Computed values

According to GGA-PBEsol, ordered Ta₀.₅Nb₀.₅N (#57) (2:2 superlattice) has a bulk modulus of 352 GPa.

According to SevenNet-0 (machine-learned potential), Ca₂Ni₃CuSi₂ (#156) has a bulk modulus of 64 GPa.

At the vdW-DF2 level, SrPb₂ (#164) shows a bulk modulus of 26 GPa.

At the PET-OMat-S (machine-learned potential) level, ordered Hf₀.₅Ti₀.₅Pd₃ (#123) (1:1 superlattice) shows a bulk modulus of 177 GPa.